DFT results

Cu (111), bare, reaction HfCp(NMe2)3 → C11H22HfN3* + H* (by C-H scission; HfCp(NMe2)3 = (cyclopentadienyl)tris(dimethylamido)hafnium) at a full inhibitor layer of butanethiol (bound by BuSH → C4H9S* + ½ H2; 6.1 per nm²), less one molecule per cell,, 1.48 nm² slab cell, gas phase at 10 Pa | transition-state theory on r2SCAN+rVV10 (remark: not checked against measurements; a surface atom is drawn up, over an unknown barrier; an unconfirmed saddle; with estimated vibrations) | Arrhenius parameter E_a for the rate constant from the adsorbed state at 250 °C: 2.71 eV | base-10 logarithm of the Arrhenius A factor for reaction from the adsorbed precursor state in s⁻¹ at 250 °C: 12.7 | log k (base 10, k in s⁻¹) for the surface reaction from the adsorbed state at 250 °C: -13.4 | log10 of the reaction probability at 250 °C: -26.2
amorphous HfO₂ with 6.7 OH/nm², reaction O-H* + HfCl4 → O-HfCl3* + HCl at a full inhibitor layer of trimethoxy(propyl)silane (bound by Si(nPr)(OMe)3 + H* → SiC5H13O2* + CH4O; 2.5 per nm²), simulation cell cross-section 1.19 nm² | ωB97M-V//r2SCAN+rVV10 (remark: not checked against measurements; one patch of a glass that a learned potential made) | overall reaction energy, separated reactants to separated products: -0.16 eV
densified SiO₂ glass, one Ar atom, single-cell bottleneck in a ring containing 7 silicon and 7 oxygen atoms, center-to-nearest-atom distance 1.83 Å in the pristine glass, closest approach 2.43 Å between Ar and O, evaluated at the transition state | r2SCAN+rVV10 (remark: the glass is a bond-switching model) | rigid-host harmonic ω_max of the guest: 310 cm^-1 | 2nd largest harmonic wavenumber of the guest species with the host immobilized: 260 cm^-1
Ru(CH₃)(CO)₂* → Ru(CH₃)(CO)* + CO* on Ru(0001) | harmonic transition-state theory on r2SCAN+rVV10//rev-vdW-DF2 (remark: the same calculation in rev-vdW-DF2 missed its lab check on barriers) | log10(k_1/s⁻¹), forward step, T = 200 °C: 10.0 | log10(k_1/s⁻¹), forward step, T = 300 °C: 10.6 | log10(k_1/s⁻¹), forward step, T = 400 °C: 11.0 | log10 of the reverse reaction rate per site in s⁻¹ at unit coverages and 300 °C: 7.8
low-density a-InGaZnO₄ model with ρ = 5.53 g·cm⁻³, O atom (bonded to 1 In, 2 Ga and 1 Zn; 3.83 Å from the defect) at interstitial H (charge +1; as a hydroxyl; nearest metals In at 2.6 Å, In at 2.6 Å, Zn at 2.8 Å, Ga at 3.0 Å and Ga at 3.0 Å) | HSE06 on r2SCAN geometries (remark: such values missed their lab check; a learned potential made the glass) | C_Q(¹⁷O): -1.29 MHz
reaction cyclo[CCCHCHCH]* → CCHCHCHC* on Mo/Si-terminated tetragonal MoSi2(110) | r2SCAN+rVV10//rev-vdW-DF2 (remark: not checked against measurements) | surface reaction energy ΔE, each adsorbate in its own cell: 0.44 eV
Si₃N₄ glass, reaction Si-N + NH3 → Si-NH2 + H-N of one molecule with one Si-N bond, for cleavage of one 1.65 Å bond chosen for its low transition- and final-state energies, with attack on Si bound to 4 N and the leaving N bridging 3 Si at 118° and 132° to the cleaved bond | transition-state theory on r2SCAN+rVV10 (remark: not checked against measurements; a learned potential made the glass; the attacked bond doesn't fully break; no tunnelling or back reaction) | log10(A/s⁻¹) at 25 °C (ZPE term included in A): 14.9 | log10 rate coefficient (s⁻¹, molecule already at the bond, 400 °C): 4.0 | log10 of the reaction rate per bond in s⁻¹ at 400 °C, in equilibrium with the gas at 1 bar: 0.2 | log10(A/s⁻¹) at 400 °C (ZPE term included in A): 13.9 | log10 rate coefficient (s⁻¹, molecule already at the bond, 900 °C): 8.0 | log10 of the reaction rate per bond in s⁻¹ at 900 °C, in equilibrium with the gas at 1 bar: 2.1
amorphous In2O3, In atom (bonded to 4 O; 2.87 Å from the defect) at an O vacancy (charge 0; the missing O was bonded to 4 In; nearest metals In at 1.8 Å, In at 2.2 Å, In at 2.9 Å, In at 3.0 Å and In at 3.1 Å) | HSE06 on r2SCAN geometries (remark: such values missed their lab check, which had only other elements; a learned potential made the glass; it may ionize in a larger cell; includes a lasting rearrangement of the glass) | nuclear quadrupole interaction constant C_Q(¹¹⁵In): 217 MHz
the gas-phase dissociative ionization e⁻ + CFClI2 → CFI2⁺ + Cl + 2 e⁻ | B2GP-PLYP-D3(BJ)//ωB97X-D3(BJ) (remark: this method's mean absolute error is over its lab check's limit) | thermochemical threshold E_th(0 K): 10.65 eV
As1 La5 Pb3 (space group P6₃/mcm, no. 193), r2SCAN-relaxed structure | PBEsol + Boltzmann transport with a constant relaxation time (remark: the same calculation in r2SCAN missed its lab check on Hall coefficients for a constant mean free path; its Fermi surface is small, so slight doping could change this greatly; the mean Hall coefficient's sign depends on the scattering that is assumed) | ordinary Hall coefficient R_0 at 295 K in a weak field parallel to a (negative for electron-like carriers): 46.2 ×10⁻¹⁰ m³/C | initial slope dρ_H/dB of the ordinary Hall resistivity at 295 K for B ∥ c (negative if electron-like): -284 ×10⁻¹⁰ m³/C | ordinary ⟨R_H⟩ (295 K, B → 0, orientation average): -63.8 ×10⁻¹⁰ m³/C
4H-silicon carbide (space group P6₃mc, no. 186), O-O pair (Oᵢ–Oᵢ), 4H polytype, charge +1, spin 1/2, about Cs symmetry, nucleus: Si with 2 O at 1.58 to 1.70 Å and 2 C at 1.78 Å, 2.61 Å from the atom with the most spin | PBEsol on HSE06 geometries (remark: this charge is never the stable one) | net unpaired spin inside the atomic Voronoi polyhedron: 0.022 electrons
gaseous ReO2H, name: hydridodioxorhenium | ωB97M-V without VV10//ωB97X-D3(BJ) (remark: a ground state's spin is unsure) | permanent dipole moment (PDM): 1.49 D
substitutional Cu on one Sc site 2.6 Å below the Sc-terminated ScSi(010) surface, axes c < a < b | BEEF-vdW on rescaled rev-vdW-DF2 geometries (remark: the same calculation in rev-vdW-DF2 missed its lab check on pure metals; reference state: run without spin, though it may be magnetic) | segregation energy relative to the equivalent site 4.8 Å below the surface (negative if this site is favored): -0.02 eV
solid Si3O3Cl6 (SMILES Cl[Si]1(Cl)O[Si](Cl)(Cl)O[Si](Cl)(Cl)O1), molecular crystal, SG P1̄, 2 f.u./primitive cell | r2SCAN-D4//rev-vdW-DF2 (remark: the same calculation in rev-vdW-DF2 missed its lab check on differences between like compounds) | magnitude of the static lattice energy (vibrations neglected): 76.2 kJ mol⁻¹ | molar sublimation enthalpy Δ_subH_m(298 K): 71.5 kJ mol⁻¹ | D4 London dispersion contribution to the sublimation energy (no vibrations): 55.6 kJ mol⁻¹
gas-phase reaction [Pb(NMe2)2]2 → 2 Pb(NMe2)2 | PBE0-D3(BJ) (remark: not checked against measurements) | ΔH_diss at 298 K: 138.7 kJ mol⁻¹ | ΔS_rxn at 298 K and 1 bar: 209 J/(mol K)
diamond cubic Si (space group Fd-3m), Sn on Si's site next to interstitial N, in its lowest form at each charge | HSE06 | Fermi level above E_V at which the stable charge state changes between +1 and 0, for a hydrostatic volume change of -1.5%: 0.611 eV | Fermi level above E_V at which the stable charge state changes between +1 and 0, for a hydrostatic volume change of +1.5%: 0.628 eV | charge transition level ε(+1/0) relative to the VBM at -2% biaxial strain in the (001) plane, most favorable defect orientation: 0.495 eV | charge transition level ε(+1/0) relative to the VBM at +2% biaxial strain in the (001) plane, most favorable defect orientation: 0.457 eV | Fermi level above E_V at which the stable charge state changes between +1 and 0, for the lowest-energy defect orientation at -1% strain under uniaxial stress along [110]: 0.552 eV | Fermi level above E_V at which the stable charge state changes between +1 and 0, for the lowest-energy defect orientation at +1% strain under uniaxial stress along [110]: 0.605 eV